Computed values

- monoclinic Ga2O3, Cu_{Ga} center, octahedral Ga site, neutral, 2 unpaired electrons, averaged over directions: PBEsol (partly with r²SCAN force constants) + T-matrix and Boltzmann transport (remark: the same calculation in r2SCAN missed its lab check; leaves out scattering by the defect's spin or reorientation) lattice thermal conductivity at 300 K (1e17 defects/cm³) 17.0 W/(m K), lattice thermal conductivity at 300 K (1e18 defects/cm³) 17.0 W/(m K), lattice thermal conductivity at 300 K (1e19 defects/cm³) 16.9 W/(m K), lattice thermal conductivity at 300 K (1e20 defects/cm³) 16.5 W/(m K), lattice thermal conductivity at 300 K (1e21 defects/cm³) 13.9 W/(m K)
- cubic BAs [F-43m], W on B's site, charge -1, W relaxed off the site, like an interstitial beside a vacancy, no free-carrier scattering, 1e20 defects/cm³: r²SCAN + T-matrix and Boltzmann transport (remark: this method missed its lab check on dopants that give free carriers; rough, as its electronic state depends on the k-points) lattice thermal conductivity at 300 K (free paths limited by boundaries to 20 nm) 12.3 W/(m K), lattice thermal conductivity at 300 K (free paths limited by boundaries to 100 nm) 21.2 W/(m K), lattice thermal conductivity at 300 K (free paths limited by boundaries to 1000 nm) 29.8 W/(m K)
- 4H-CSi [P63mc], Te_{C} center, 4H, C(k) site, q = +2, defect concentration 1×10²⁰ cm⁻³, free-carrier scattering neglected, directionally averaged: HSE06 (partly with r²SCAN force constants) + T-matrix and Boltzmann transport (remark: the same calculation in r2SCAN missed its lab check on dopants that give free carriers; from a small supercell, whose images affect the defect strongly) lattice thermal conductivity at 300 K (with only the defect's mass change) 158 W/(m K)
- diamond (C), O_{C} center, 1 × 10²⁰ cm⁻³ defects in the -1 charge state, 1 unpaired electron each, excluding scattering by free carriers: PBEsol (partly with r²SCAN force constants) + T-matrix and Boltzmann transport (remark: the same calculation in r2SCAN missed its lab check on dopants that give free carriers; leaves out scattering by the defect's spin or reorientation; rough, as its spin state depends on the k-points) lattice thermal conductivity at 300 K (with only the defect's mass change) 1990 W/(m K), lattice thermal conductivity at 300 K (with only the defect's force-constant change) 687 W/(m K)
- zinc-blende GaAs [F-43m], interstitial W, neutral: HSE06 (partly with r²SCAN force constants) + T-matrix and Boltzmann transport (remark: the same calculation in r2SCAN missed its lab check; from a small supercell, whose images affect the defect strongly) lattice thermal conductivity at 300 K (1e17 defects/cm³) 46.0 W/(m K), lattice thermal conductivity at 300 K (1e18 defects/cm³) 44.8 W/(m K), lattice thermal conductivity at 300 K (1e19 defects/cm³) 36.9 W/(m K), lattice thermal conductivity at 300 K (1e20 defects/cm³) 18.9 W/(m K), lattice thermal conductivity at 300 K (1e21 defects/cm³) 6.93 W/(m K)
- diamond cubic Si, Gd_{Si} center, Gd relaxes away from the ideal site, net defect charge +1, phonon scattering by carriers not included: r²SCAN + T-matrix and Boltzmann transport (remark: this method missed its lab check on dopants that give free carriers; rough, as it's largely extrapolated to long waves) lattice thermal conductivity at 300 K (1e21 defects/cm³) 12.8 W/(m K)
- bixbyite In2O3, P_{O} center, charge state +5, P relaxed off-center, resembling an interstitial–vacancy pair, free-carrier scattering neglected: HSE06 (partly with r²SCAN force constants) + T-matrix and Boltzmann transport (remark: the same calculation in r2SCAN missed its lab check on dopants that give free carriers; the defect's scattering is probably a little low; may not be converged in the phonon mesh; rough, as it's largely extrapolated to long waves; rough, as an atom is too loosely held to be harmonic) lattice thermal conductivity at 300 K (1e21 defects/cm³) 2.42 W/(m K)
- wurtzite AlN [P63mc], Ti on Al's site, neutral, 1 unpaired electron, 1e20 defects/cm³: HSE06 (partly with r²SCAN force constants) + T-matrix and Boltzmann transport (remark: the same calculation in r2SCAN missed its lab check; leaves out scattering by the defect's spin or reorientation) lattice thermal conductivity at 300 K (perpendicular to c) 181 W/(m K), lattice thermal conductivity at 300 K (along c) 177 W/(m K)
- hexagonal GaN, Co_{Ga} center, charge state -1, 3 unpaired electrons, free-carrier scattering neglected, defect concentration 1 × 10²⁰ cm⁻³, directionally averaged: PBEsol (partly with r²SCAN force constants) + T-matrix and Boltzmann transport (remark: the same calculation in r2SCAN missed its lab check on dopants that give free carriers; leaves out scattering by the defect's spin or reorientation) lattice thermal conductivity at 300 K (with only the defect's mass change) 214 W/(m K)
- MgO [Fm-3m], B on Mg's site, charge +1, B relaxed off the site, no free-carrier scattering, 1e20 defects/cm³: PBEsol (partly with r²SCAN force constants) + T-matrix and Boltzmann transport (remark: the same calculation in r2SCAN missed its lab check on dopants that give free carriers; the defect's scattering is probably a little low) lattice thermal conductivity at 300 K (free paths limited by boundaries to 20 nm) 15.7 W/(m K), lattice thermal conductivity at 300 K (free paths limited by boundaries to 100 nm) 24.1 W/(m K), lattice thermal conductivity at 300 K (free paths limited by boundaries to 1000 nm) 32.4 W/(m K)
- rhombohedral GaInO4Zn [R3m], Sn_{Ga} center, modeled as ordered, 1 x 10^20 defects per cm^3 of charge +1, ignoring phonon scattering by free carriers, mean over all directions: PBEsol (partly with r²SCAN force constants) + T-matrix and Boltzmann transport (remark: the same calculation in r2SCAN missed its lab check on dopants that give free carriers; the defect's scattering is probably a little low; the real, disordered material conducts heat much less well) lattice thermal conductivity at 300 K (with only the defect's force-constant change) 22.6 W/(m K)
- zinc-blende BP, Be_{B} center, defect charge -1, carrier-phonon scattering not included: PBEsol (partly with r²SCAN force constants) + T-matrix and Boltzmann transport (remark: the same calculation in r2SCAN missed its lab check on dopants that give free carriers) lattice thermal conductivity at 300 K (1e17 defects/cm³) 495 W/(m K), lattice thermal conductivity at 300 K (1e18 defects/cm³) 492 W/(m K), lattice thermal conductivity at 300 K (1e19 defects/cm³) 467 W/(m K), lattice thermal conductivity at 300 K (1e20 defects/cm³) 345 W/(m K), lattice thermal conductivity at 300 K (1e21 defects/cm³) 160 W/(m K)
- cubic GaP, vacancy on the P sublattice, defect charge +1, carrier-phonon scattering not included: r²SCAN + T-matrix and Boltzmann transport (remark: this method missed its lab check on dopants that give free carriers; the defect's scattering is probably a little low; a lower structure may have been missed; this charge state may not be the stable one; rough, as an atom is too loosely held to be harmonic) lattice thermal conductivity at 300 K (1e17 defects/cm³) 102 W/(m K), lattice thermal conductivity at 300 K (1e18 defects/cm³) 92.8 W/(m K), lattice thermal conductivity at 300 K (1e19 defects/cm³) 59.2 W/(m K), lattice thermal conductivity at 300 K (1e20 defects/cm³) 21.8 W/(m K)
- Ge-I, Mg_{Ge} center, -2 charge state, 1 × 10²⁰ defects per cm³, excluding phonon scattering by free carriers: HSE06 (partly with r²SCAN force constants) + T-matrix and Boltzmann transport (remark: the same calculation in r2SCAN missed its lab check on dopants that give free carriers) lattice thermal conductivity at 300 K (with only the defect's mass change) 59.3 W/(m K), lattice thermal conductivity at 300 K (with only the defect's force-constant change) 38.2 W/(m K)
- zinc-blende Ge0.5Si0.5, Sb_{Ge} center, ordered cell, defect charge +1, defect density 1e20 cm⁻³, scattering by free carriers not included: r²SCAN + T-matrix and Boltzmann transport (remark: this method missed its lab check on dopants that give free carriers; the real, disordered material conducts heat much less well) lattice thermal conductivity at 300 K (free paths limited by boundaries to 20 nm) 8.93 W/(m K), lattice thermal conductivity at 300 K (free paths limited by boundaries to 100 nm) 20.7 W/(m K), lattice thermal conductivity at 300 K (free paths limited by boundaries to 1000 nm) 42.3 W/(m K)
- wurtzite InN [P63mc], Ga on In's site, neutral, 1e20 defects/cm³: HSE06 (partly with r²SCAN force constants) + T-matrix and Boltzmann transport (remark: the same calculation in r2SCAN missed its lab check) lattice thermal conductivity at 300 K (perpendicular to c) 83.2 W/(m K), lattice thermal conductivity at 300 K (along c) 86.3 W/(m K)
- alpha-Al2O3 [R-3c], Au on Al's site, charge -2, Au relaxed off the site, no free-carrier scattering, 1e20 defects/cm³, averaged over directions: HSE06 (partly with r²SCAN force constants) + T-matrix and Boltzmann transport (remark: the same calculation in r2SCAN missed its lab check on dopants that give free carriers; the defect's scattering is probably a little low) lattice thermal conductivity at 300 K (with only the defect's force-constant change) 28.1 W/(m K)